Experimentally, ScMnSi (P-62m) has a density of 4.44 g/cm³ (Fe2P type, X-ray density, X-ray diffraction). We ran r²SCAN on ScMnSi [P-62m] and found that its mass density is 4.30 g/cc, its formation energy ΔE_cp relative to the most competing phases is 8 meV per atom, its cohesive energy E_c is 4.65 eV per atom and its N(E_F) is 0.56 per eV per atom.

When CuCrTeO6 [P42nm] is calculated with r2SCAN+U, the mass density is 6.06 g/cc, the formation energy ΔE_cp relative to the most competing phases is 5 meV per atom and the N(E_F) is 0.22 per eV per atom.

We ran HSE06 on Tm2PtN2 [I4/mmm] and found that its mass density is 13.13 g/cc and its formation energy ΔE_cp relative to the most competing phases is -3 meV per atom.

We ran r2SCAN+rVV10 on Ba5Bi2O2 [Ima2] and found that its mass density is 5.93 g/cc, its formation energy ΔE_cp relative to the most competing phases is 40 meV per atom and its cohesive energy E_c is 4.37 eV per atom.

We ran r²SCAN on ordered BeTe0.6Se0.4 [I-4m2] and found that its mass density is 4.77 g/cc, its formation energy ΔE_cp relative to the most competing phases is 34 meV per atom and its cohesive energy E_c is 3.71 eV per atom.

Measurements on AlB2 (P6/mmm) find a density of 3.15 g/cm³ (X-ray). When AlB2 [P6/mmm] is calculated with r2SCAN+rVV10, the mass density is 3.19 g/cc, the formation energy ΔE_cp relative to the most competing phases is 16 meV per atom, the cohesive energy E_c is 5.50 eV per atom and the N(E_F) is 0.12 per eV per atom.

We ran r²SCAN on PaRu2Ga [P4/mmm] and found that its mass density is 12.58 g/cc, its formation energy ΔE_cp relative to the most competing phases is -70 meV per atom, its cohesive energy E_c is 6.09 eV per atom and its N(E_F) is 0.22 per eV per atom.

When VRu4Ga3 [I4/mmm] is calculated with r²SCAN, the mass density is 10.30 g/cc, the formation energy ΔE_cp relative to the most competing phases is 1 meV per atom, the cohesive energy E_c is 5.25 eV per atom and the N(E_F) is 0.66 per eV per atom.

When SmNiTl [P-62m] is calculated with PBEsol, the mass density is 11.16 g/cc and the N(E_F) is 0.91 per eV per atom.

We ran r²SCAN on Ba11(CN2)2N6 [Pnn2] and found that its mass density is 5.12 g/cc, its formation energy ΔE_cp relative to the most competing phases is 29 meV per atom and its cohesive energy E_c is 4.43 eV per atom.

When CsNbB2O6 [Pmn21] is calculated with r²SCAN, the mass density is 3.86 g/cc, the formation energy ΔE_cp relative to the most competing phases is -12 meV per atom and the cohesive energy E_c is 6.37 eV per atom.

We ran r²SCAN on RbNbO(P2O7) [P21/c] and found that its mass density is 3.27 g/cc, its formation energy ΔE_cp relative to the most competing phases is 14 meV per atom and its cohesive energy E_c is 5.65 eV per atom.

When Ca2MnS3 [Pnma] is calculated with r2SCAN+rVV10, the mass density is 3.00 g/cc, the formation energy ΔE_cp relative to the most competing phases is 84 meV per atom and the cohesive energy E_c is 4.79 eV per atom.

When Rb3Tl7Bi4 [C2/m] is calculated with r2SCAN+rVV10, the mass density is 8.50 g/cc, the formation energy ΔE_cp relative to the most competing phases is 7 meV per atom, the cohesive energy E_c is 2.32 eV per atom and the N(E_F) is 0.32 per eV per atom.

We ran r²SCAN on ordered W0.75Mo0.25 [Fm-3m] and found that its mass density is 16.97 g/cc, its formation energy ΔE_cp relative to the most competing phases is 2 meV per atom, its cohesive energy E_c is 7.39 eV per atom and its N(E_F) is 0.45 per eV per atom.

We ran r²SCAN on TaGa2 [I41/amd] and found that its mass density is 11.11 g/cc, its formation energy ΔE_cp relative to the most competing phases is 83 meV per atom, its cohesive energy E_c is 4.72 eV per atom and its N(E_F) is 0.25 per eV per atom.